When V_O–2H complex near the interface of a-La2O3 on a-SiO2 (1.6 Å into the amorphous SiO2 from interface 1) is calculated with HISS (remark: one site in one model; a nearby site is lower; a lower state of another sort isn't counted; not checked against measurements), the E_B (positive = exothermic binding) from 2 atomic H, same charge +1 on both sides of the reaction is 4.60 eV.